Calculated properties

(11$\bar{2}$0) LaCa$_{2}$N$_{2}$ surface [R$\bar{3}$m], 7.4 Å thin film / TASK / electronic DOS in a window of about ±0.2 eV centered on the Fermi energy: 0.140 states/eV per atom
Cu$_{2}$Rh$_{2}$Ir$_{3}$ [Imm2] / PET-OMAD-S (machine-learned potential) / Debye temperature from elastic wave velocities: 398.4 K
Ba4AgGe [C2/c], (001) surface, 6.2 Å film / rev-vdW-DF2 / electronic DOS in a window of about ±0.2 eV centered on the Fermi energy: 0.864 states/eV per atom
(001) CuNi$_{2}$Ti surface [Pmmn], 8.7 Å thin film / PBEsol / surface energy γ: 2.28 J/m2
CoTi2Se4, (110) film, about 10 Å thick / PBEsol+DMFT / largest paramagnetic-state d-shell local moment at long times: 1.177 μ_B / highest instantaneous on-site magnetic moment of the d electrons: 1.647 μ_B / quasiparticle mass enhancement 1/Z: 3.078
Ag$_{2}$Pd$_{5}$Zr [I4/mmm], neutral interstitial H ($\mathrm{H_{i}}$), supercell of 32 atoms / HSE06 / electronic DOS in a window of about ±0.4 eV centered on the Fermi energy: 0.281 states/eV per atom
Co$_{2}$ThP$_{2}$ [P4/nmm] / HSE06 / total magnetic moment per atom: 0.15 μ_B/atom
(11$\bar{2}$0) MoScO$_{2}$ surface [R$\bar{3}$m], 6.0 Å thin film / HSE06 / electron affinity: 1.55 eV